Compound; Symmetry; Method; Result
monoclinic AcNBr; C2/m; r²SCAN+rVV10; "mean Bader basin volume (Ac) 23.3 Å³; mean Bader basin volume (N) 13.8 Å³; mean Bader basin volume (Br) 39.2 Å³"
orthorhombic KUO₃Br; Cmcm; r2SCAN; "mean Bader basin volume (K) 20.8 Å³; mean Bader basin volume (U) 15.3 Å³; mean Bader basin volume (O) 16.5 Å³; mean Bader basin volume (Br) 39.5 Å³"
rhombohedral LaNi₂Al; R3̄m; r2SCAN; "mean Bader basin volume (La) 23.0 Å³; mean Bader basin volume (Ni) 20.1 Å³; mean Bader basin volume (Al) 10.5 Å³"
Na2Co(HPO3)2; P212121; r²SCAN+U; "mean Bader basin volume (Na) 8.6 Å³; mean Bader basin volume (Co) 9.2 Å³; mean Bader basin volume (H) 9.7 Å³; mean Bader basin volume (P) 3.6 Å³; mean Bader basin volume (O) 15.8 Å³"
monoclinic La₆GeP₂Se₃; C2/m; r²SCAN+rVV10; "mean Bader basin volume (La) 23.1 Å³; mean Bader basin volume (Ge) 35.2 Å³; mean Bader basin volume (P) 32.8 Å³; mean Bader basin volume (Se) 34.0 Å³"
Ta; Pm-3n; r2SCAN; mean Bader basin volume (Ta) 18.5 Å³
triclinic TlBi₂Cl₇; P1̄; r²SCAN+rVV10; "mean Bader basin volume (Tl) 30.8 Å³; mean Bader basin volume (Bi) 20.5 Å³; mean Bader basin volume (Cl) 30.3 Å³"
monoclinic InF₄; C2/m; r²SCAN+rVV10; "mean Bader basin volume (In) 11.8 Å³; mean Bader basin volume (F) 15.8 Å³"
rhombohedral Sn₃TeSe₈; R3̄m; r²SCAN+rVV10; "mean Bader basin volume (Sn) 16.8 Å³; mean Bader basin volume (Te) 21.6 Å³; mean Bader basin volume (Se) 31.5 Å³"
Na2Nb4O7(SeO3)4; P-1; r2SCAN; "mean Bader basin volume (Na) 9.1 Å³; mean Bader basin volume (Nb) 9.2 Å³; mean Bader basin volume (Se) 15.7 Å³; mean Bader basin volume (O) 15.4 Å³"
orthorhombic Cu₆Zn₅; Immm; r2SCAN; "mean Bader basin volume (Cu) 13.0 Å³; mean Bader basin volume (Zn) 12.5 Å³"
rhombohedral Pd₃PtIn₄; R3̄m; r2SCAN; "mean Bader basin volume (Pd) 18.3 Å³; mean Bader basin volume (Pt) 21.6 Å³; mean Bader basin volume (In) 15.9 Å³"
tetragonal Sm₂Pd₂Cd; P4/mbm; r2SCAN; "mean Bader basin volume (Sm) 19.2 Å³; mean Bader basin volume (Pd) 24.6 Å³; mean Bader basin volume (Cd) 26.5 Å³"
tetragonal Mn₃Ir; P4/mmm; r2SCAN; "mean Bader basin volume (Mn) 11.5 Å³; mean Bader basin volume (Ir) 21.0 Å³"
tetragonal ordered ZnSn₀.₅Ge₀.₅As₂; I4̄; r2SCAN; "mean Bader basin volume (Zn) 16.1 Å³; mean Bader basin volume (Sn) 24.5 Å³; mean Bader basin volume (Ge) 19.5 Å³; mean Bader basin volume (As) 28.7 Å³"
tetragonal Y₂Be₂SiO₇; P4̄2₁m; r2SCAN; "mean Bader basin volume (Y) 12.3 Å³; mean Bader basin volume (Be) 1.3 Å³; mean Bader basin volume (Si) 2.7 Å³; mean Bader basin volume (O) 13.7 Å³"
ScFeRh2; P4/mmm; r2SCAN; "mean Bader basin volume (Sc) 9.3 Å³; mean Bader basin volume (Fe) 11.7 Å³; mean Bader basin volume (Rh) 19.1 Å³"
cubic V₂FeGa; F4̄3m; r2SCAN; "mean Bader basin volume (V) 11.4 Å³; mean Bader basin volume (Fe) 14.3 Å³; mean Bader basin volume (Ga) 14.9 Å³"
hexagonal ScMgGe; P6̄2m; r2SCAN; "mean Bader basin volume (Sc) 13.6 Å³; mean Bader basin volume (Mg) 6.5 Å³; mean Bader basin volume (Ge) 38.7 Å³"
tetragonal YPd₆In; P4/mmm; r2SCAN; "mean Bader basin volume (Y) 13.1 Å³; mean Bader basin volume (Pd) 17.5 Å³; mean Bader basin volume (In) 14.8 Å³"
cubic ScZrNiRu; F4̄3m; r2SCAN; "mean Bader basin volume (Sc) 10.3 Å³; mean Bader basin volume (Zr) 13.9 Å³; mean Bader basin volume (Ni) 17.7 Å³; mean Bader basin volume (Ru) 24.0 Å³"
Cr3FeP4; Pm; r2SCAN; "mean Bader basin volume (Cr) 9.6 Å³; mean Bader basin volume (Fe) 10.0 Å³; mean Bader basin volume (P) 16.4 Å³"
cubic cesium astatide; Pm3̄m; r²SCAN+rVV10; "mean Bader basin volume (Cs) 40.4 Å³; mean Bader basin volume (At) 59.6 Å³"
hexagonal Ti₆Si₂B; P6̄2m; r2SCAN; "mean Bader basin volume (Ti) 11.6 Å³; mean Bader basin volume (Si) 22.8 Å³; mean Bader basin volume (B) 16.1 Å³"